orthorhombic CaF3K (space group Pnma, orthorhombic) by r2SCAN -> rate of change of the band gap with pressure 116 meV/GPa, calculated ∂Eg/∂(ln V) -6.13 eV, calculated change in the smallest direct energy gap per unit volumetric strain -6.19 eV, bulk modulus (K) 52.8 GPa
GdRbSe2 (space group R-3m, rhombohedral) by r²SCAN+rVV10 -> rate of change of the band gap with pressure -52.8 meV/GPa, calculated ∂Eg/∂(ln V) 2.13 eV, calculated change in the smallest direct energy gap per unit volumetric strain 1.68 eV, volume scaling exponent of the magnetic moment 0.01, bulk modulus (K) 40.4 GPa
Cu2MgMn3O8 (space group P4_332, cubic) by r²SCAN+U -> rate of change of the band gap with pressure 11.4 meV/GPa, calculated ∂Eg/∂(ln V) -1.92 eV, calculated change in the smallest direct energy gap per unit volumetric strain -1.93 eV, volume scaling exponent of the magnetic moment 0.91, bulk modulus (K) 168 GPa
BH3NaO10P2V (space group C2/c, monoclinic) by r²SCAN+U -> rate of change of the band gap with pressure -10.1 meV/GPa, calculated ∂Eg/∂(ln V) 0.61 eV, calculated change in the smallest direct energy gap per unit volumetric strain 0.68 eV, volume scaling exponent of the magnetic moment 0.09, bulk modulus (K) 60.5 GPa
CuGeS7Sm3 (space group P6_3, hexagonal) by r2SCAN (remark: 4f levels left out) -> rate of change of the band gap with pressure -22.1 meV/GPa, calculated ∂Eg/∂(ln V) 1.56 eV, calculated change in the smallest direct energy gap per unit volumetric strain 0.86 eV, bulk modulus (K) 70.3 GPa
CuMgO7P2 (space group P-1, triclinic) by r2SCAN -> rate of change of the band gap with pressure -0.9 meV/GPa, calculated ∂Eg/∂(ln V) 0.10 eV, calculated change in the smallest direct energy gap per unit volumetric strain -0.05 eV, volume scaling exponent of the magnetic moment 0.04, bulk modulus (K) 116 GPa
AuCaF4 (space group I4/mcm, tetragonal) by r2SCAN -> rate of change of the band gap with pressure 2.5 meV/GPa, calculated ∂Eg/∂(ln V) -0.20 eV, calculated change in the smallest direct energy gap per unit volumetric strain -0.26 eV, volume scaling exponent of the magnetic moment 0.06, bulk modulus (K) 80.8 GPa
CaH2P4O12 (space group P21/c) by r2SCAN -> rate of change of the band gap with pressure 87.4 meV/GPa, calculated ∂Eg/∂(ln V) -2.88 eV, calculated change in the smallest direct energy gap per unit volumetric strain -3.03 eV, bulk modulus (K) 33.0 GPa